First-principles data

LiBaPdH3 in P6_3/mmc; DFT (PBE); volume per atom: 15 Å3/atom
(001) MgHf2O5 surface in Cmcm, 10.4 Å film; MACE-MPA-0 (machine-learned potential); E_surf: 1.6 J/m^2
TiSi in Cmmm; DFT (PBEsol); DOS near EF (about ±0.2 eV): 0.565 states/eV per atom
(0001) ilmenite-type ZnSnO3 surface, 9.4 Å film; DFT (PBEsol); average distance from each atom to its closest neighbor: 1.974 Å; slab thickness between the outermost nuclei: 7.244 Å; smallest interatomic separation: 1.884 Å
Ga2InBAs4 in Pm, Sn substituting for Ga (site 1 of 2), 1 in 8; DFT (PBEsol); cell length a: 6.516 Å; b: 3.908 Å; lattice constant c: 6.899 Å; average of the 4 shortest interatomic distances from the doping site: 2.677 Å; volumetric strain based on volume per atom: 1.762 %
(11-20) SrGaSiH surface in P3m1, 6.3 Å film; HSE06@PBE; theoretical minimum direct energy gap: 0.981 eV
WMoTe4 in Pmmn, 2D form, 2 layers; DFT (PBE); valence band maximum below the vacuum level: 4.0 eV
BiSbN2F2 in C2/c, 2D form, 1 layer; B3LYP; theoretical band-gap energy: 3.2 eV
ilmenite NiTiO3 in R-3, (0001) surface, 13.6 Å film; DFT (PBEsol); maximum spin magnetic moment on a single atom: 1.411 μB
SrCa2F6 in I4/mmm; DFT (PBEsol) (remark: doubtful); directionally averaged hole effective mass (harmonic mean): 2.061 m0
NiMoP2 in P6_3/mmc; PET-OMat-S (machine-learned potential); volume per atom: 14 Å3/atom
Li4PdCdIn2 in R3m; AM05; DOS near EF (about ±0.4 eV): 0.328 states/eV per atom
AlBN2 in Cm, neutral nitrogen vacancy (site 3 of 4), under -0.5% of biaxial strain in the (001) plane (on the ordered crystal's own axes), 32-atom cell, from the pure elements; DFT (PBE); formation energy: 5.1 eV
ThNi2P2 in P4/nmm, Ba substituting for Th, 12.5% Ba; r2SCAN+rVV10; DOS near EF (about ±0.4 eV): 0.389 states/eV per atom
(110) face-centered cubic Ir surface, 12.2 Å film; r2SCAN+rVV10; theoretical band-gap energy: 0.0 eV [measured: bulk Ir (fcc, Fm-3m): band gap 0 eV (a metal, no gap)]
SrCu3Sn4O12 in Im-3; PBEsol+U; maximum spin magnetic moment on a single atom: 0.722 μB
(111) Mg3P2 surface in Pn-3m, 6.9 Å film; HSE06@PBE; theoretical band-gap energy: 2.1 eV [measured: bulk Mg3P2 (Ia-3): band gap 1.6 eV (approximate value)]
MgZn4SSe4 in R3m, (11-20) surface, 8.0 Å film; DFT (r2SCAN) (remark: doubtful: it includes the strain energy of another functional's geometry); E_surf: 0.4 J/m^2
(100) CrTaO4 surface in Cmmm, 9.8 Å film; DFT (PBE); magnetization M: 0.5 μB/atom
ZrO2 in P4_2/nmc, neutral interstitial zirconium, 24-atom cell, Zr-rich; rev-vdW-DF2 (remark: doubtful: it includes the strain energy of another functional's geometry); formation energy: 2.9 eV
SnSiC2 in P3m1, neutral C vacancy (next to 1 Si), 32-atom cell, from the pure elements; MACE-MPA-0+D3(BJ) (machine-learned potential); formation energy: 0.2 eV
CsBrF in I4/mmm; SevenNet-0 (machine-learned potential); ΔEf: -1.9 eV atom⁻¹
SnMgTiTe4, gold on the tin site in a sheet, 1 in 4; DFT (PBE) (remark: doubtful); electron work function: 4.8 eV
(010) ZrTiSi2 surface in Pmc2_1, 15.4 Å film; PW91; electron work function: 3.8 eV